First-principles data

The band of the Si-O stretch of OH bonded to Si (mixed with the motion of the slab's own bonds; bend of OH bonded to Si; the higher in wavenumber of 2 such; 5 modes per cell) at the reacting site after the step O-H* + HfCp2Cl2 → O-Hf(C5H5)2Cl* + HCl on α-cristobalite SiO2(101) surface with 4.9 single silanol groups per nm² (A_cell = 1.6 nm²) was studied in rev-vdW-DF2 (remark: the product may have lower forms), where its mean bond distance of the stretching bonds equals 1.635 Å.

The band of the Si-H stretch of SiH bonded to two Ge and Si (one mode per cell) at the reacting site after the step PH3(g) → PH2* + H* (at the two atoms of one dimer (bare Si and bare Si)) on clean (001) surface of Si0.25Ge0.75, 2×1-reconstructed (A_cell = 2.5 nm²) was studied in rev-vdW-DF2 (remark: the product may have lower forms), where its mean bond distance of the stretching bonds equals 1.505 Å.

The band of the symmetric W-O stretch of O bonded to three W (one mode per cell) at the reacting site after the step MoO2Cl2 → MoOCl2* + O* on clean W(110) surface (A_cell = 1.1 nm²) was studied in rev-vdW-DF2 (remark: the product may have lower forms), where its mean bond distance of the stretching bonds equals 2.043 Å.

Within rev-vdW-DF2, the band of the C-C stretch of CH bonded to two C and Ru (the 3rd highest in wavenumber of 5 such; one mode per cell) at the reacting site after the step RuCp2 → Ru(C5H5)* + C5H5* on clean Ru(0001) surface (A_cell = 1.0 nm²) (remark: the product may have lower forms) is found to have a mean bond distance of the stretching bonds of 1.431 Å.

The band of the symmetric Mo-N stretch of NH bonded to three Mo (one mode per cell) at the reacting site after the step NH2* → NH* + H* (earlier: NH2 is adsorbed alone) on clean Mo(110) surface (A_cell = 1.1 nm²) was studied in r2SCAN+rVV10 (remark: the product may have lower forms), where its mean bond distance of the stretching bonds equals 2.103 Å and its Cartesian harmonic force constant k coupling the two atoms along their bond equals 7.3 eV/Å².

The band of the O-H stretch of weakly hydrogen-bonded OH bonded to two Al (the higher in wavenumber of 2 such; one mode per cell) at the reacting site before the step O-SiMe3* + Al2Me6 → O-Al2Me5* + SiMe4 (earlier: SiMe3(NMe2) binds at O-H and loses NMe2 as HNMe2) on hydroxylated α-Al2O3(0001), with 15.3 bridging OH per nm² (1.4 nm² cell) was studied in GGA-PBEsol, where its mean bond distance of the stretching bonds equals 0.967 Å.

The band of the Zr-O stretch of O bonded to Hf and Zr (mixed with the antisymmetric Zr-O stretch of O bonded to Hf and three Zr; one mode per cell) at the reacting site after the step O-HfCl3* + H2O → O-HfCl2(OH)* + HCl (earlier: HfCl4 binds at O-H and loses Cl as HCl) on hydroxylated monoclinic ZrO2(-111), with 4.5 bridging OH per nm² (1.3 nm² cell) was studied in rev-vdW-DF2 (remark: the product may have lower forms), where its mean bond distance of the stretching bonds equals 2.000 Å.

The band of the antisymmetric Si-N stretch of NH bonded to two Si (one mode per cell) at the reacting site before the step N-H* + HfCl4 → N-HfCl3* + HCl on β-Si3N4(0001) covered with NH2 (6.0 nm⁻²) and NH (6.0 nm⁻²) (A_cell = 1.5 nm²) was studied in r2SCAN+rVV10, where its mean bond distance of the stretching bonds equals 1.709 Å and its Cartesian harmonic force constant k coupling the two atoms along their bond equals 20.4 eV/Å².

Within GGA-PBEsol, the band of the Si-O stretch of O bonded to two Ga and Si (one mode per cell) at the reacting site after the step SiMe3(NMe2) → SiMe3* + NMe2* on bare β-Ga2O3(010) (1.4 nm² cell) (remark: the product may have lower forms) is found to have a mean bond distance of the stretching bonds of 1.709 Å.

Within r2SCAN+rVV10, the band of the Hf-O stretch of OH bonded to two Hf (mixed with the Hf-Cl stretch of Cl bonded to Hf; the lower in wavenumber of 2 such; one mode per cell) at the reacting site after the step O-HfCl3* + H2O → O-HfCl2(OH)* + HCl (earlier: HfCl4 binds at O-H and loses Cl as HCl) on a-HfO2 surface at a coverage of 6.7 OH/nm² (A_cell = 1.2 nm²) (remark: one small patch, and a learned potential made the glass; the product may have lower forms) is found to have a mean bond distance of the stretching bonds of 2.241 Å and a Cartesian harmonic force constant k coupling the two atoms along their bond of 2.9 eV/Å².

Within r2SCAN+rVV10, the band of the S-H stretch of weakly hydrogen-bonded SH2 bonded to Zn (the higher in wavenumber of 2 such; one mode per cell) at the reacting site after the step S-H* + MoO2Cl2 → S-MoO2Cl* + HCl on cubic (zinc-blende) ZnS(110) with H2S adsorbed two-thirds molecularly and one-third dissociatively as SH and H, at one molecule per surface Zn site (A_cell = 1.2 nm²) (remark: the product may have lower forms) is found to have a mean bond distance of the stretching bonds of 1.356 Å, a Cartesian harmonic force constant k coupling the two atoms along their bond of 22.3 eV/Å² and a H···S H-bond distance of 2.47 Å.

Within rev-vdW-DF2, the band of the antisymmetric C-H stretch of CH3 bonded to N (the lower in wavenumber of 2 such; one mode per cell) at the reacting site after the step Hf(NEtMe)4 → Hf(NEtMe)3* + NEtMe* on p(2×2) asymmetric-dimer phase of bare Ge(100) (A_cell = 1.3 nm²) (remark: the product may have lower forms) is found to have a mean bond distance of the stretching bonds of 1.111 Å.

The band of the antisymmetric Ge-H stretch of GeH3 bonded to Ge (mixed with the antisymmetric Ge-H stretch of GeH3 bonded to Si; 2 modes per cell) at the reacting site after the step Ge2H6(g) → GeH3* + GeH3* (at the two atoms of one dimer (bare Si and bare Ge)) on Si (001) (2×1 phase, H-capped elsewhere) (A_cell = 2.4 nm²) was studied in r2SCAN+rVV10 (remark: the product may have lower forms), where its mean bond distance of the stretching bonds equals 1.529 Å and its Cartesian harmonic force constant k coupling the two atoms along their bond equals 15.7 eV/Å².

The band of the W-F stretch of F bonded to W (mixed with the bend of OH bonded to two Zn; the lower in wavenumber of 2 such; 2 modes per cell) at the reacting site after the step O-H* + WF6 → O-WF5* + HF on a-InGaZnO4 surface at a coverage of 6.9 OH/nm² (A_cell = 1.2 nm²) was studied in GGA-PBEsol (remark: one small patch, and a learned potential made the glass; the product may have lower forms), where its mean bond distance of the stretching bonds equals 1.905 Å.

The band of the Si-O stretch of OH bonded to Si (the higher in wavenumber of 2 such; one mode per cell) at the reacting site before the step O-H* + Hf(NMe2)4 → O-Hf(NMe2)3* + HNMe2 on (0001)-oriented SiC (4H polytype) with one OH bonded to each uppermost silicon atom (A_cell = 1.0 nm²) was studied in rev-vdW-DF2 (remark: an idealized termination), where its mean bond distance of the stretching bonds equals 1.670 Å.

The band of the Ir-H stretch of IrH bonded to 9 Ir (one mode per cell) at the reacting site before the step Me* + H* → CH4 (earlier: CH4 dissociates at a bond to H) on bare Ir(111) (1.0 nm² cell) was studied in rev-vdW-DF2, where its mean bond distance of the stretching bonds equals 1.606 Å.